DFT results

optB88-vdW//rev-vdW-DF2 gives the loss of one H atom from adsorbed Pt(CH2CHCH2)2 to the Pt(111) surface, leaving Pt(CH2CHCH2)(CH2CHCH)* and H* (remark: the same calculation in rev-vdW-DF2 missed its lab check) an activation barrier relative to the adsorbed reactant of 1.03 eV and an apparent activation barrier, referenced to the gas-phase reactant of -2.27 eV.

HSE06 ΔSCF on r²SCAN geometries predicts that an O atom (neighbours Ga at 1.84 Å (which has 4 O), Ga at 1.85 Å (4 O), In at 2.25 Å (6 O); 2.57 Å from the defect) at interstitial H (charge -1; as H on metal; nearest metals Ga at 1.5 Å, Ga at 2.4 Å, Ga at 2.8 Å, Ga at 3.1 Å and Ga at 3.3 Å) in amorphous In-Ga-Zn-O (In:Ga:Zn = 2:3:1) (remark: not checked against measurements; a learned potential made the glass; usually not the lowest form at this charge; includes a lasting rearrangement of the glass; without the cell's charged background, about 0.2 eV higher per unit of positive charge) has an oxygen 1s core-level binding energy minus its mean value in the film without defects of -0.22 eV.

ωB97M-V/SMD//B3LYP-D4 gives the aqueous cleavage of the Si-O bond of SiH2(SiH3)-OH (a cluster model of silicon) by acid hydrolysis with H3O⁺ (plus 3 explicit H2O, etchant conc. 1 M, proceeding associatively) (remark: this method missed its lab check; probably too high, as the hydronium must stay beside the bond) an electronic energy of the pre-reaction complex with respect to the separated reactants of -30.5 kJ mol⁻¹, an electronic energy of the first transition state (Si–O bond formation with hydrogen transfer) with respect to the isolated reactants of -1.9 kJ mol⁻¹, an electronic energy of the adduct intermediate relative to the separated reactants of -12.5 kJ mol⁻¹, an E_elec(TS2, Si–O breaking and H transfer) − E_elec(separated reactants) of -6.3 kJ mol⁻¹ and an electronic energy change from the isolated reactants to the product complex of -30.2 kJ mol⁻¹.

BEEF-vdW on rev-vdW-DF2 geometries predicts that an ordered monolayer of the phosphonic acid C18H39O3P (R-PO(OH)2 → RPO3* + H2, R = octadecyl) on clean Ag(111) single-crystal surface (coverage 4.63 molecules nm⁻², 1 per surface cell) (remark: not checked against measurements) has a grafting energy per molecule from the vapour onto the ungrafted surface (favourable when negative) of -0.26 eV and a substrate work function before coating of 4.64 eV.